Calculated properties

## hafnium cobalt nickel silicide (Hf4CoNi3Si4) (No. 25)
HSE06 results
average DOS within approximately ±0.4 eV of the Fermi level: 0.250 states/eV per atom

## intermetallic HfTiIn4Al6 (No. 121)
PET-MAD-S 1.6 (machine-learned potential) results
G_H: 47.10 GPa
Hill-averaged Young's modulus: 117.9 GPa
C11: 145.4 GPa
C12: 29.28 GPa
C13: 48.94 GPa
C33: 174.6 GPa

## zinc selenide (No. 186), input structure: variant 1 in space group P63mc
TASK results
calculated band gap: 2.89 eV
experimental value: ZnSe (F-43m): band gap 2.8 eV (bulk)

## titanium trichloride, sheet
r2SCAN+rVV10 results
VBM depth below vacuum: 5.70 eV

## TaSn2PtS8 (P3m1)
rev-vdW-DF2 results
enthalpy of formation: -0.64 eV/atom

## NbS2Se4W2 (No. 156)
r2SCAN+D3(BJ) results
average DOS within approximately ±0.2 eV of the Fermi level: 0.352 states/eV per atom

## Ni3AgCuAl3 (Pmm2)
SevenNet-0 (machine-learned potential) results
enthalpy of formation: -0.32 eV/atom

## intermetallic LaYMgAl (No. 99), fixed LaYAgAl cell
SCAN results
average DOS within approximately ±0.2 eV of the Fermi level: 0.728 states/eV per atom

## Co2GeSiTa2 (No. 26)
r2SCAN+rVV10 results
average DOS within approximately ±0.4 eV of the Fermi level: 0.420 states/eV per atom

## indium tantalum oxide (In4Ta2O11) (No. 2)
SevenNet-0 (machine-learned potential) results
enthalpy of formation: -2.05 eV/atom

## UNi5 (F-43m), +1.5% biaxial strain in the (111) plane
r2SCAN results
lowest ω_opt(Γ) (< 0 if imaginary): 87.20 cm^-1

## ruthenium iridium oxide (RuIr3O8) (No. 71), -1% biaxial strain parallel to (100)
PBEsol results
atomic volume: 10.4 Å^3/atom

## intermetallic Fe4CoPd3 (No. 123)
HSE06 results
remark: doubtful: it relaxed to a cell whose proportions differ from the given one's by over 8%
net magnetic moment μ: 2.06 Bohr magnetons per atom

## manganese boride (Mn5B2) (No. 15)
PET-OMat-S (machine-learned potential) results
compression modulus: 198 GPa

## C6H5N3OS (No. 4), P = 4 GPa
ωB97X results
calculated smallest direct gap: 8.193 eV

## intermetallic ScAuGa (No. 189)
SevenNet-0 (machine-learned potential) results
atomic volume: 18.7 Å^3/atom